Task: estimate the DFT-r2SCAN result for CoInS<sub>3</sub>Ti (space group #11).
Answer: length of lattice vector a 8.200 Å, lattice parameter b 3.497 Å and c-axis length 9.132 Å

Q: What does DFT-r2SCAN give for a Sn atom occupying an Al lattice site (Sn<sub>Al</sub>) in AlAs<sub>5</sub>Ga<sub>4</sub> (space group #82) (1 out of 4)?
A: The length of lattice vector a is 9.028 Å, the c-axis length is 5.712 Å, the mean dopant-site bond length (CN = 4) is 2.625 Å and the change in cell volume per atom is 2.279 %.

Task: estimate the DFT-PBEsol result for CoFe<sub>12</sub>Ge<sub>3</sub> (space group #221).
Answer: length of lattice vector a 5.629 Å

Q: What does DFT-HSE06 give for CdMg<sub>2</sub>Se<sub>5</sub>Zn<sub>2</sub> (space group #119)?
A: The length of lattice vector a is 4.155 Å, the c-axis length is 29.60 Å, the ρ<sub>calc</sub> is 4.463 g/cm3, the average nearest-neighbor distance ⟨d<sub>NN</sub>⟩ is 2.528 Å and the minimum interatomic distance is 2.487 Å.

Task: estimate the DFT-r2SCAN result for Sn<sub>3</sub>Te (space group #123).
Answer: length of lattice vector a 4.389 Å and c-axis length 6.228 Å

Q: What does DFT-r2SCAN give for an As atom occupying a Te lattice site (As<sub>Te</sub>) in AgAlMg<sub>2</sub>Te<sub>4</sub> (space group #121) (1 out of 20)?
A: The length of lattice vector a is 6.418 Å, the c-axis length is 12.39 Å, the mean dopant-site bond length (CN = 4) is 2.548 Å and the change in cell volume per atom is -1.151 %.

Q: What does DFT-r2SCAN give for CsK<sub>2</sub>O<sub>8</sub>P<sub>2</sub>Sc (space group #164)?
A: The length of lattice vector a is 5.509 Å and the c-axis length is 7.853 Å.
When CsK2O8P2Sc (P-3m1) is measured, a = 5.484, c = 7.916 Å (glaserite type).

Q: What does DFT-PBEsol give for a Cd atom occupying an Al lattice site (Cd<sub>Al</sub>) in AlFe<sub>2</sub>Ti (space group #123) (Cd doping level: 25%)?
A: The length of lattice vector a is 4.065 Å, the c-axis length is 2.975 Å, the mean dopant-site bond length (CN = 8) is 2.577 Å and the change in cell volume per atom is 3.179 %.

Task: estimate the DFT-HSE06 result for Cd substituting for Zn in Sr2ZnO3 (space group Pnma) (1 in 8).
Answer: length of lattice vector a 7.309 Å, lattice parameter b 3.483 Å, c-axis length 13.96 Å, mean dopant-site bond length (CN = 4) 2.180 Å and change in cell volume per atom 1.179 %

Task: estimate the DFT-r2SCAN result for a Si atom occupying a Pd lattice site (Si<sub>Pd</sub>) (site 1 of 2) in alpha-NbPd<sub>3</sub> (Si doping level: 3.7%).
Answer: length of lattice vector a 3.897 Å, c-axis length 8.025 Å, mean dopant-site bond length (CN = 12) 2.783 Å and change in cell volume per atom -0.218 %

Task: estimate the DFT-r2SCAN result for a Se atom occupying a S lattice site (Se<sub>S</sub>) (next to 2 Cr, 1 Ga and 1 Ti) in Cr<sub>2</sub>GaS<sub>8</sub>Ti<sub>2</sub> (space group #44) (1 out of 16).
Answer: length of lattice vector a 7.056 Å, lattice parameter b 7.113 Å, c-axis length 9.911 Å, mean dopant-site bond length (CN = 4) 2.545 Å and change in cell volume per atom 1.360 %

Task: estimate the DFT-r2SCAN result for a Ta atom occupying a Sc lattice site (Ta<sub>Sc</sub>) (13-fold site) in OP<sub>4</sub>Sc<sub>5</sub> (space group #79) (Ta doping level: 5%).
Answer: length of lattice vector a 8.135 Å, c-axis length 5.285 Å, mean distance between the dopant and the closest atom 1.945 Å and change in cell volume per atom -0.425 %

Q: What does DFT-r2SCAN give for a Ge atom occupying a Si lattice site (Ge<sub>Si</sub>) (next to 9 Si, 4 Ti and 1 W) in Si<sub>8</sub>Ti<sub>3</sub>W (space group #21) (1 out of 16)?
A: The length of lattice vector a is 8.228 Å, the lattice parameter b is 8.529 Å, the c-axis length is 4.740 Å, the mean dopant-site bond length (CN = 14) is 2.825 Å and the change in cell volume per atom is 0.819 %.

Task: estimate the DFT-r2SCAN result for AgIrNi<sub>6</sub> (space group #69).
Answer: length of lattice vector a 5.261 Å, lattice parameter b 7.013 Å, c-axis length 10.36 Å, ρ<sub>calc</sub> 11.34 g/cm3, average nearest-neighbor distance ⟨d<sub>NN</sub>⟩ 2.455 Å and average distance from Ag to its 12 nearest neighbors 2.611 Å

Task: estimate the DFT-r2SCAN result for CdMgSSe (space group #8).
Answer: length of lattice vector a 15.38 Å, lattice parameter b 4.188 Å and c-axis length 7.231 Å

Task: estimate the DFT-r2SCAN result for AlCNb<sub>2</sub> MAX phase (space group #194).
Answer: length of lattice vector a 3.103 Å and c-axis length 13.95 Å
When it is measured, a = 3.1, c = 13.8 Å (MAX phase).

Task: estimate the DFT-PBEsol result for BNSn<sub>2</sub> (space group #11).
Answer: length of lattice vector a 3.334 Å, lattice parameter b 3.176 Å, c-axis length 11.95 Å, ρ<sub>calc</sub> 6.953 g/cm3, average nearest-neighbor distance ⟨d<sub>NN</sub>⟩ 2.128 Å and average distance from Sn to its 5 nearest neighbors 2.562 Å

Task: estimate the DFT-PBEsol result for Ge substituting for O (next to 2 Sc and 1 Ta) in wolframite-type ScTaO4 (space group P2/c) (1 in 16).
Answer: length of lattice vector a 4.801 Å, lattice parameter b 5.912 Å, c-axis length 5.159 Å, mean dopant-site bond length (CN = 3) 2.352 Å and change in cell volume per atom 5.382 %

Q: What does DFT-PBEsol give for Hg<sub>2</sub>STe (space group #122)?
A: The length of lattice vector a is 6.197 Å and the c-axis length is 12.33 Å.

Task: estimate the DFT-PBEsol result for CaMn<sub>4</sub>Si<sub>4</sub>Zr (space group #123).
Answer: length of lattice vector a 3.777 Å and c-axis length 10.31 Å

Q: What does DFT-r2SCAN give for a Ga atom occupying an In lattice site (Ga<sub>In</sub>) in Au<sub>5</sub>In (space group #123) (1 out of 4)?
A: The length of lattice vector a is 3.621 Å, the c-axis length is 8.400 Å, the mean dopant-site bond length (CN = 10) is 2.861 Å and the change in cell volume per atom is -0.599 %.

Task: estimate the DFT-HSE06 result for a P atom occupying an O lattice site (P<sub>O</sub>) (site 2 of 2) in O<sub>6</sub>ScY<sub>3</sub> (space group #148) (1 out of 24).
Answer: length of lattice vector a 9.427 Å, c-axis length 11.17 Å, mean dopant-site bond length (CN = 4) 2.740 Å and change in cell volume per atom 1.748 %

Q: What does DFT-r2SCAN give for AsIn<sub>4</sub>P<sub>2</sub>Sb (space group #8)?
A: The length of lattice vector a is 28.35 Å, the lattice parameter b is 4.325 Å and the c-axis length is 7.490 Å.

Task: estimate the DFT-HSE06 result for LaN<sub>2</sub>OTa (space group #11).
Answer: length of lattice vector a 5.863 Å, lattice parameter b 3.916 Å, c-axis length 8.125 Å, ρ<sub>calc</sub> 6.908 g/cm3, average nearest-neighbor distance ⟨d<sub>NN</sub>⟩ 2.024 Å and interaxial angle β in the conventional cell 110.3 °